First-principles data

HISS gives the (11-20) surface of K2AgCoH6 (P-3m1) (8.4 Å film) an electron affinity of 1.8 eV.
HSE06 predicts that a bismuth vanadium tetraoxide(1 0 0) slab (C2) (9.5 Å film) has an electron affinity of 4.4 eV.
r²SCAN+D3(BJ) predicts that a 2D form of LiCN4H2O (P-1) (2 layers) has an electron affinity of 1.4 eV.
BEEF-vdW gives a RbLiZnO2(1 1 0) slab (C2/m) (12.7 Å film) an electron affinity of 2.1 eV.
PBEsol predicts that a BiGaSe3(0 1 0) slab (P21/m) (3.9 Å film) has an electron affinity of 3.7 eV.
r2SCAN predicts that the (001) surface of K2TeSe3 (P21/c) (12.5 Å film) has an electron affinity of 3.3 eV.
r2SCAN gives the (010) surface of Rb2CdZn2S4 (C2/m) (5.8 Å film) an electron affinity of 3.0 eV.
r2SCAN predicts that the (001) surface of celestine (SrSO4) (Pnma) (3.4 Å film) has an electron affinity of 1.8 eV.
LDA gives a sheet of InGaS2Se (Cmc21) (1 layer) an electron affinity of 4.8 eV.
r2SCAN predicts that the (010) surface of Ag2CdSiSeTe3 (Cm) (4.4 Å film) has an electron affinity of 3.5 eV.
r2SCAN gives the (10-10) surface of K4ZnSb2 (R-3m) (8.6 Å film) an electron affinity of 1.6 eV.
HSE06 predicts that a (001) film of LiYbO2 (about 7 Å thick, with Fe for the outermost Yb) (remark: doubtful) has an electron affinity of 3.7 eV.